Relaxed structures from a DFT study of the aqueous cleavage of the Si-O bond of Si(OH)2F-OSiH3 (a cluster model of SiO2) by HF with acetic acid; 3 further explicit waters, its parts already together

They can include metastable forms and fragments. Learned potentials proposed many of the starting structures.

The reactants' complex (2 C, 2 F, 16 H, 8 O and 2 Si atoms, singlet), relaxed in B3LYP-D4 in a continuum of water:
30
pbc="F F F"
O -0.166 -1.786 -2.285
Si -0.527 -0.214 -2.387
O -1.973 0.132 -1.756
F -0.685 0.179 -3.944
O 0.685 0.675 -1.799
Si 1.362 2.121 -1.391
F -1.216 -3.148 0.942
C 0.065 2.76 2.52
C -0.328 1.445 1.915
O -1.632 1.242 1.888
O 0.486 0.628 1.489
O 2.234 -2.399 -1.206
O -2.579 -0.887 0.648
O 0.855 -2.018 1.136
H 0.732 -2.048 -1.961
H -2.225 -0.258 -0.877
H 1.753 2.832 -2.632
H 2.562 1.858 -0.569
H 0.388 2.946 -0.64
H 1.397 -2.129 0.317
H -0.211 2.757 3.587
H -0.493 3.575 2.037
H 1.144 2.921 2.417
H -1.891 0.37 1.456
H 2.955 -1.782 -1.408
H 2.606 -3.286 -1.339
H -3.524 -1.002 0.835
H -2.16 -1.774 0.774
H 0.656 -1.052 1.219
H -0.267 -2.658 1.017
